DFT results

HSE12 gives rhombohedral Be3STe3Zn (R3m) a computed bandgap of 2.8 eV.
rev-vdW-DF2 predicts that tetragonal Ag2Bi2O2SSe (P4mm) has a hole eff. mass (directional harmonic avg.) of 0.432 m₀, a G_Hill of 34.77 GPa, an isotropic Young's modulus in the Voigt–Reuss–Hill (VRH) scheme of 91.26 GPa, a second-order elastic constant C11 of 138.7 GPa and a second-order elastic constant C12 of 76.02 GPa.
r2SCAN predicts that trigonal Cd3Mg3S2Se4 (P3m1) (uniaxially strained by -3% along [11-20], zero transverse strain) has a hole eff. mass (directional harmonic avg.) of 0.517 m₀, a strain energy per atom of 6.294 meV per atom and a longitudinal stress in uniaxial tension (+) or compression (−) of -2.424 GPa.
PBEsol predicts that monoclinic Ge5Se7 (C2/m) (uniaxially strained by +3% along [100], zero transverse strain) has a strain energy per atom of 3.099 meV per atom and a longitudinal stress in uniaxial tension (+) or compression (−) of 1.687 GPa.
HISS predicts that tetragonal Fe4GaHf5 (P4/mmm) (remark: doubtful) has a spin polarization near the Fermi level of 29.89 %.
AM05 predicts that TiSi2-type Al2Ru (+2.4% axial strain in the [010] direction) has an average volume per atom of 14 Å³ per atom.
rVV10 predicts that monoclinic ClCoS (C2/m) has a formation energy per atom of -0.7 eV/atom.
rVV10 predicts that Ge2CdO2I2 (C2/m) has a lowest zone-center optical phonon frequency (negative if imaginary) of -130.4 1/cm.